First-principles data

LAK run on Br6K2Ti (No. 87) finished: formation energy = -1.83 eV/atom; vs lab value: Br6K2Ti (phase not stated): formation enthalpy -1493 kJ/mol, or -1.719 eV/atom
r2SCAN run on FHMg (No. 109) finished: formation energy = -2.06 eV/atom
HSE06 run on O8SnTi2Zr (No. 89) (remark: doubtful: it includes the strain energy of another functional's geometry) finished: formation energy = -2.84 eV/atom
HSE06 run on Bi6WO12 (R-3) finished: formation energy = -1.40 eV/atom
PET-OMat-S (machine-learned potential) run on TlZr5 (No. 38) finished: formation energy = -0.02 eV/atom
PBEsol run on USb2 (Pnma) finished: formation energy = -0.16 eV/atom; vs lab value: USb2 (P4/nmm): formation enthalpy -0.5997 eV/atom (298.15 K, direct reaction calorimetry)
PBEsol run on In4Na4Po3Te (No. 8) finished: formation energy = -0.44 eV/atom
PET-MAD-S 1.6 (machine-learned potential) run on ordered K1.5Rb1.5H2Cl (No. 5) finished: formation energy = -0.91 eV/atom
r2SCAN run on Co4P3Sr (No. 123) finished: formation energy = -0.71 eV/atom
LDA run on Ga2Al2B3P7 (R3m) (remark: doubtful: it includes the strain energy of another functional's geometry) finished: formation energy = -0.24 eV/atom
HSE06 run on TaTcIrIn (P42/mmc) (remark: doubtful: it includes the strain energy of another functional's geometry) finished: formation energy = -0.43 eV/atom
PBEsol run on O5VW (No. 8) finished: formation energy = -2.26 eV/atom
r2SCAN+SOC run on Cu2PbS2Se2Zn (No. 42) finished: formation energy = -0.43 eV/atom
LAK run on As3Ga2In4Sb3 (No. 115) (remark: doubtful: it includes the strain energy of another functional's geometry) finished: formation energy = -0.33 eV/atom
PET-OMat-S (machine-learned potential) run on MoPt2S6 (No. 12) (remark: doubtful: it includes the strain energy of another functional's geometry) finished: formation energy = -0.33 eV/atom
r2SCAN run on BaFNaTe (No. 129) finished: formation energy = -2.53 eV/atom